Calculated properties

DFT (r2SCAN) gives trigonal ordered AgIn0.75Ga0.25O2 (space group P-3m1, #164) (remark: doubtful) a hole mass (harmonic mean over directions) of 1.453 m_e.

DFT (PBEsol) gives TlInTeS4 (space group I-4) (remark: doubtful) a hole mass (harmonic mean over directions) of 1.929 m_e.

optB88-vdW gives orthorhombic Rb2PdF3I (space group Amm2, #38) (remark: doubtful) a hole mass (harmonic mean over directions) of 0.915 m_e.

MS-B86bl gives rhombohedral CSbO3 (space group R-3m, #166) (remark: doubtful) a hole mass (harmonic mean over directions) of 1.037 m_e.

HISS+SOC gives monoclinic ordered In0.75Ga0.25As0.25P0.25Sb0.5 (space group Cm, #8) a hole mass (harmonic mean over directions) of 0.085 m_e and an energy of mixing from In3GaAs2Sb2 and In3GaP2Sb2 in the Cm structure of -0.715 meV/atom.

hybrid DFT (HSE06) predicts that orthorhombic Al3BP3N (space group Pmm2, #25) (remark: doubtful) has a hole mass (harmonic mean over directions) of 0.521 m_e.

DFT (PBEsol) gives monoclinic ordered PbS0.5Se0.25Te0.25 (space group C2/m, #12) (remark: doubtful) a hole mass (harmonic mean over directions) of 0.105 m_e.

DFT (PBEsol) predicts that BeCdHgS3 (space group Cm) has a hole mass (harmonic mean over directions) of 0.337 m_e, a shear modulus (Hill average) of 25.62 GPa, a Young's modulus (Hill average) of 68.43 GPa, a Poisson's ratio (Hill average) of 0.336 and a longitudinal speed of sound in a polycrystal of 4.306 km/s.

DFT (r2SCAN) gives Lu2MoO6 (space group I-42m) (remark: doubtful) a hole mass (harmonic mean over directions) of 2.097 m_e.

DFT (r2SCAN) gives monoclinic copper cadmium aluminum sulfide (CuCdAlS3) (space group Cm, #8) (remark: doubtful) a hole mass (harmonic mean over directions) of 1.083 m_e.

DFT (r2SCAN) gives trigonal calcium magnesium phosphide (CaMg2P2) (space group P-3m1, #164) a hole mass (harmonic mean over directions) of 0.376 m_e.

DFT (PBEsol) gives Cs4KCuO2Te (space group P4/mmm) (remark: doubtful) a hole mass (harmonic mean over directions) of 2.065 m_e.